First-principles data

| Compound | Symmetry | System | Functional | Result |
|---|---|---|---|---|
| W5Mo7 | P2/m | neutral Mo vacancy (site 2 of 4), 24-atom cell | r2SCAN+D3(BJ)-ATM | density of states within about 0.4 eV of the Fermi energy 0.532 states/eV per atom |
| Pt4CaSi2 | P42/mnm, #136 | Na replacing Ca (Na_Ca), 1 in every 4 substituted | r2SCAN | energy of substitution 1.60 eV |